First-principles data

We ran hybrid DFT (HSE06) on sodium yttrium selenide (NaY3Se4) in Cmmm, No. 65 and found that its calculated E_gap is 0.00 eV. When calcium tin telluride (CaSn4Te5) in I4/m, No. 87 is calculated with r2SCAN+rVV10, the calculated E_gap is 0.69 eV. We ran hybrid DFT (HSE06) on Bi5Sb3C6H12Te10Cl4 in P1, No. 1 and found that its calculated E_gap is 1.01 eV. We ran hybrid DFT (HSE06) on thallium copper hafnium telluride (TlCuHfTe3) in Pnma, No. 62 and found that its calculated E_gap is 0.64 eV. We ran hybrid DFT (HSE06) on lithium copper sulfide (LiCuS2) in Pnnm, No. 58 and found that its calculated E_gap is 1.08 eV. We ran DFT (r2SCAN) on Cu4Ge3O8 in R-3m, No. 166 and found that its calculated E_gap is 0.86 eV. When AlAs4CuSi2 in I-4, No. 82 (start: r²SCAN) is calculated with GW (G0W0@r2SCAN), the calculated E_gap is 1.43 eV. When LiCu2VSe4 in P-42m is calculated with DD-RSH-CAM with spin-orbit coupling, the calculated E_gap is 2.39 eV. When germanium(IV) sulfide in I-42d, No. 122 is calculated with DD-r2SCANH with spin-orbit coupling, the calculated E_gap is 4.20 eV. When GeS2 (amorphous) is measured, the optical gap is 3.07 eV. When Tm2CdO2Cl4 in P-4m2 is calculated with hybrid DFT (HSE06) (remark: 4f levels left out), the calculated E_gap is 4.51 eV. We ran DFT (r2SCAN) on intermetallic CoPd2 in Immm, No. 71 and found that its calculated E_gap is 0.00 eV. When BiSbSnTe in R3m, No. 160 is calculated with hybrid DFT (HSE06) (remark: without spin-orbit coupling), the calculated E_gap is 0.22 eV.